DFT results

Compound; Space group; System; Theory; Remark; Result
BePbSb2; I-42d, no. 122; +2% biaxial strain in the (100) plane; r2SCAN-L; -; calculated bandgap 0.00 eV
NiNb2O6; C2/m, no. 12; -; DFT-PBEsol; -; "VRH shear modulus G 44.79 GPa; Hill Young's modulus EH 119.3 GPa; highest spin moment of any atom 1.553 Bohr magnetons; VRH Poisson's ratio 0.332; isotropic aggregate VP 5.787 km/s; polycrystalline shear wave velocity 2.905 km/s"
La6AsP3Se2; C2, no. 5; -; DFT-r2SCAN; -; min. optical phonon freq. at Γ (imag. as negative) 91.39 cm^-1
Al2BiSbO8; Cmmm, no. 65; -; DFT-PBEsol; -; formation energy -1.99 eV atom⁻¹
ScHfIr2; I4/mmm; -; PET-OMat-S (machine-learned potential); -; mean atomic volume 17.2 Å^3/atom
Hf4SnPbAs6; I-42m, no. 121; +0.8% biaxial strain in the (100) plane; DFT-HSE06; doubtful; density of states within about 0.4 eV of the Fermi energy 0.353 states/eV per atom
In3AlP2As2; R3m, no. 160; -; DFT-r2SCAN; -; mean atomic volume 25.7 Å^3/atom
Pt5Sn2; P4/mmm, no. 123; -; DFT-r2SCAN; -; "a-axis lattice constant 4.021 Å; unit-cell edge length c 7.599 Å; mass density 16.39 g/cc; mean nearest-neighbor separation 2.740 Å"
HgZn2CdTe4; Pm; -; Stillinger-Weber (force field); -; B0 48 GPa
VW4; R-3m, no. 166; -; DFT-PBEsol; -; B0 300 GPa
HfS; F-43m, no. 216; -; MS1; -; "density of states within about 0.2 eV of the Fermi energy 1.167 states/eV per atom; avg. Fermi velocity vF 3.356 10⁵ m/s; relative energy E_rel (reference: P-6m2 structure) 793.7 meV/atom"
SrHSBr; P63mc, no. 186; -; DFT-r2SCAN; -; formation energy -1.62 eV atom⁻¹
Cd2Al2Se3Te2; P-3m1, no. 164; -; DD-r2SCANH; -; calculated minimum direct energy gap 2.228 eV
W3Rh5; Amm2, no. 38; -; MACE-MPA-0 (machine-learned potential); -; formation energy -0.21 eV atom⁻¹
Zn3TiRh4; P4/mmm; -; DFT-PBEsol; -; min. optical phonon freq. at Γ (imag. as negative) 95.45 cm^-1
LaBi2O4Br; P4/mmm, no. 123; +1.6% uniaxial strain along [100]; DFT-PBEsol; -; "E_strain 1.665 meV/atom; uniaxial stress (tension positive) 1.860 GPa"